{"formula": "(10-10)-oriented NbAu2 surface", "sg": "P6/mmm", "case": "12.0 Å film", "xc": "MACE-MPA-0 (machine-learned potential)", "E_surf [J/m2]": 1.5}
{"formula": "Cd2ZnS2Te", "sg": "Imm2", "case": "(010) surface, 8.4 Å film", "xc": "PET-MAD-S 1.6+D3(BJ) (machine-learned potential)", "E_surf [J/m2]": 0.5}
{"formula": "Hf2AgCu", "sg": "P4mm", "case": "(110) surface, 14.1 Å film", "xc": "HSE06", "remark": "doubtful: it includes the strain energy of another functional's geometry", "E_surf [J/m2]": 1.8}
{"formula": "(110)-oriented W3Cr2 surface", "sg": "P4/mmm", "case": "6.4 Å film", "xc": "HSE06", "remark": "doubtful: it includes the strain energy of another functional's geometry", "E_surf [J/m2]": 3.9}
{"formula": "(001)-oriented Ir8Pd surface", "sg": "I4/mmm", "case": "7.7 Å film", "xc": "BEEF-vdW", "remark": "doubtful: it includes the strain energy of another functional's geometry", "E_surf [J/m2]": 2.7}
{"formula": "(111)-oriented Ca6Mg2N surface", "sg": "Fm-3m", "case": "17.7 Å film", "xc": "PBEsol", "E_surf [J/m2]": 0.6}
{"formula": "(100)-oriented LaRuNAs surface", "sg": "P4/nmm", "case": "4.0 Å film", "xc": "r2SCAN+SOC", "remark": "doubtful: it includes the strain energy of another functional's geometry", "E_surf [J/m2]": 1.2}
{"formula": "BaLaBi", "sg": "I4/mmm", "case": "(100) surface, 9.9 Å film", "xc": "PBEsol", "E_surf [J/m2]": 0.6}